{"formula": "theta-TaN", "case": "palladium on the tantalum site, 25% Pd doping", "xc": "HSE06 hybrid DFT", "DOS within ~0.4 eV of EF [states/eV per atom]": 0.224}
{"formula": "orthorhombic LiCaSi2", "sg": "Pnma", "case": "magnesium on the lithium site, 25% Mg doping", "xc": "LAK", "DOS within ~0.4 eV of EF [states/eV per atom]": 0.224}
{"formula": "rhombohedral SrLaTeSe", "sg": "R3m", "case": "neutral vacancy on the selenium sublattice, 28 atoms per supercell", "xc": "r2SCAN meta-GGA", "DOS within ~0.4 eV of EF [states/eV per atom]": 0.508}
{"formula": "monoclinic IrRuRh3Pt2", "sg": "Cm", "xc": "HSE12s", "DOS within ~0.4 eV of EF [states/eV per atom]": 0.858, "mixing enthalpy with respect to C2/m Ru2Rh3Pt2 and C2/m Ir2Rh3Pt2 [meV atom⁻¹]": -6.595}
{"formula": "Pt5InBi", "sg": "P4/mmm", "case": "neutral Pt-on-Bi antisite, 28-atom cell", "xc": "DFT (PBEsol)", "DOS within ~0.4 eV of EF [states/eV per atom]": 0.607}
{"formula": "tetragonal SrPd4Bi2", "sg": "I4/mcm", "xc": "r2SCAN+D3(BJ)-ATM+SOC", "DOS within ~0.4 eV of EF [states/eV per atom]": 0.497}
{"formula": "triclinic Si8Ge5Sn3", "sg": "P1", "case": "neutral vacancy on the germanium sublattice (site 2 of 5), 32 atoms per supercell", "xc": "r2SCAN meta-GGA", "DOS within ~0.4 eV of EF [states/eV per atom]": 0.180}
{"formula": "hexagonal Ti2RhPtGa2", "sg": "P-6m2", "case": "niobium on the titanium site, 16.7% Nb doping", "xc": "r2SCAN meta-GGA", "DOS within ~0.4 eV of EF [states/eV per atom]": 0.550}